First-principles data

| formula | space group | theory | magnetic moment [μ_B/atom] |
|---|---|---|---|
| La4Ir3Ge | Pmm2 | DFT-r2SCAN | 0.00 |